DFT results

Crystal	Symmetry	System	Method	Result
Ti2WCo9	No. 164	(0001) facet	DFT (r2SCAN)	specific surface energy 2.43 J/m²
GeRuO4	No. 109	-	DFT (r2SCAN)	formation enthalpy -1.50 eV per atom
B4O5S	No. 5	-	r2SCAN+rVV10	net magnetic moment μ 0.00 μB/atom
PdGa2Se4	No. 136	-	r2SCAN+rVV10	ρ_calc 5.76 g/cm³; signed distance to the hull of all other phases (positive above) 28 meV/atom; E_coh 3.62 eV per atom
MgAl2O4	I-42d	-	DFT (r2SCAN)	net magnetic moment μ 0.00 μB/atom
L10 FeNi	-	-	r2SCAN with spin-orbit coupling in second variation	r2SCAN orbital moment on the atom with the largest magnetic moment 0.041 Bohr magnetons
FeNi2Ge2	No. 8	-	DFT (r2SCAN)	bulk modulus 142 GPa
Lu2TiO5	No. 12	spin-unpolarized	DFT (r2SCAN)	calculated band-gap energy 2.99 eV
La3As4	No. 2	-	r2SCAN+rVV10	ρ_calc 6.02 g/cm³; signed distance to the hull of all other phases (positive above) 70 meV/atom; E_coh 5.08 eV per atom; DOS at the Fermi level 0.09 per eV per atom
MgTa	No. 129	-	DFT (r2SCAN)	formation enthalpy 0.08 eV per atom
AlSi5B23	Cm	-	derived from diffusion Monte Carlo on cohesion (with LDA's fixed nodes) and from the RPA on formation and cohesion (on r2SCAN's orbitals)	RPA underbinding in the cohesive energy 0.37 eV per atom
Fe2MnSi	Fm-3m	-	DFT (r2SCAN)	bulk modulus 223 GPa
Cu2Hg2SnSe5	No. 1	-	r2SCAN+rVV10	volume per atom 25.8 Å³ per atom
Sr2LuMn2FeO9	P-3c1	-	r2SCAN+U	net magnetic moment μ 0.73 μB/atom
Cu2NiS2	No. 113	-	DFT (r2SCAN)	net magnetic moment μ 0.00 μB/atom
Pb2TiO3	No. 147	-	r2SCAN+U+rVV10	net magnetic moment μ 0.00 μB/atom